Cl diffusion along the Σ7 (111) twist grain boundary in fcc Cu was studied in DFT (PBEsol) (remark: the same calculation in r2SCAN missed its lab check), where its segregation energy from its most stable site in bulk Cu (negative if bound) equals -0.56 eV.